Simulation summary

A surface W atom (bonded to 10 W, and to N of the adsorbate; 0.1 Å above the adsorbate-free surface's top heavy atom; one of 2 alike) beside reacted Sn(NMe2)4 (split into C4H12N2Sn (on W) and 2 × C2H6N (on W)) on bare (110)-oriented tungsten surface (coverage 0.88 × 10¹⁴ cm⁻²) was studied in r²SCAN+rVV10 (remark: other products may be lower), where its smallest bond length d(W–W) equals 2.69 Å, its maximum W–W bond length equals 3.18 Å and its W–N bond length to the adsorbate equals 2.15 Å.